Calculated properties

Task: estimate the transition-state theory on r2SCAN+rVV10 with PBEsol's prefactor result for a lone Zn adatom at a square-microfaceted A step on Pd(111) (remark: this method missed its lab check on barriers; the slab's magnetism may be an artefact; only a scale, as the barrier is under 3 kT).
Answer: single-path rate of terrace migration by hopping at 250 °C 1.3e+11 s⁻¹ and single-path rate of terrace migration by hopping at 400 °C 2.5e+11 s⁻¹

Task: estimate the transition-state theory on r2SCAN+rVV10 with RPBE's prefactor result for a single Fe adatom at a close-packed step of fcc Co(100) (remark: this method missed its lab check on barriers).
Answer: single-path rate of terrace migration by hopping at 25 °C 700 s⁻¹, single-path rate of terrace migration by hopping at 100 °C 61000 s⁻¹, single-path rate of terrace migration by hopping at 250 °C 9.9e+06 s⁻¹ and single-path rate of terrace migration by hopping at 400 °C 1.7e+08 s⁻¹